## TaCaLi$_3$O$_5$ (No. 1)
DFT-r2SCAN results
E$_f$: -2.76 eV atom⁻¹

## SnAs$_2$S (No. 6)
r²SCAN+rVV10 results
magnetic moment per atom: 0.00 μB/atom